Computed values

HSE06, as a correction to r²SCAN predicts that the SrAs2O6 (10-11) surface (P-31m, no. 162) (remark: about 0.6 eV less on a face of like energy) has a HSE06 electron affinity of 3.09 eV and an ionisation energy (IE) of the most stable crystal face calculated with HSE06 of 8.81 eV.

r²SCANh gives Sc16Mo7TeO48 (Fmmm) an E_f of -3.0 eV/atom.

r²SCAN+rVV10 gives HgAu2SnSeS3 (Cm, no. 8) an E_f of -0.1 eV/atom.

r²SCAN+rVV10 predicts that Ca2Au3Pb2 (R-3m) has a calculated VBM–CBM gap of 0.0 eV.